Computed values

crystal & functional & remark & result \\
\hline
C2/m TaSb2(001) on R-3m RbErO2(10-14) & r2SCAN+rVV10 & this method failed a lab check: work of separation & ideal work of separation (W$_{sep}$) 0.95 J/m2 \\
Fm-3m ZrB12(110) on Ima2 Ca2Al2O5(010) & r2SCAN+rVV10 with HSE06 band edges & this method failed a lab check: a barrier's change between two metals on one substrate & φ$_{Bn}$ 1.56 eV; φ$_{Bp}$ 3.72 eV \\
tetragonal CdSnP$_2$ (101)/tetragonal ZnGeAs$_2$ (101) heterostructure, coincidence cell 3 & r2SCAN+rVV10 with dielectric-dependent hybrid r2SCAN band edges & not checked against measurements & valence band discontinuity ΔE$_v$ (positive if higher in CdSnP$_2$) -0.44 eV; conduction band discontinuity ΔE$_c$ (positive if higher in CdSnP$_2$) -0.13 eV \\
monolayer SnS2 on Os(10-10) & r2SCAN+rVV10 with HSE06 band edges & the sheet didn't stay whole; this method failed a lab check: a barrier's change between two contacts, against spectra & φ$_{Bn}$ 0.835 eV; φ$_{Bp}$ 1.629 eV \\
orthorhombic LaRh (111)/rhombohedral GeTe (11$\bar{2}$0) Schottky contact & r2SCAN+rVV10 with HSE06 band edges & this method failed a lab check: a barrier's change between two metals on one substrate & φ$_{Bn}$ 0.71 eV \\
Sr deposited on GaN (0001) & r2SCAN with HSE06 band edges & this method failed its lab check & φ$_{Bn}$ 0.47 eV; φ$_{Bp}$ 2.68 eV \\
TiTe deposited on GaN (0001) & r2SCAN with HSE06 band edges & this method failed its lab check & φ$_{Bn}$ 0.20 eV; φ$_{Bp}$ 2.96 eV \\
monoclinic Lu$_2$SiO$_5$ (11$\bar{1}$) covered by tetragonal Nb$_5$Si$_3$ (110) & r2SCAN+rVV10 & this method failed a lab check: work of separation & ideal work of separation (W$_{sep}$) 1.66 J/m2 \\
face-centered cubic Pb (111) covered by monoclinic Ir$_4$Si$_5$ (001) & r2SCAN+rVV10 & - & ideal work of separation (W$_{sep}$) 1.95 J/m2; shortest interatomic distance across the interface 3.00 angstrom; contact potential difference (CPD) 1.03 eV \\
Cmcm ZrSi(111) on R-3m RbSmSe2(10-14) & r2SCAN+rVV10 & - & shortest interatomic distance across the interface 2.79 angstrom; dipole potential step across the interface 0.88 eV \\
P6/mmm CoSn(10-10) on P-3m1 ZrS2(0001) & r2SCAN+rVV10 & this method failed a lab check: work of separation & ideal work of separation (W$_{sep}$) 1.06 J/m2 \\
Pd$_2$Si deposited on AlSb (110) & DFT (r2SCAN) & - & interface energy per unit area 0.44 J/m2 \\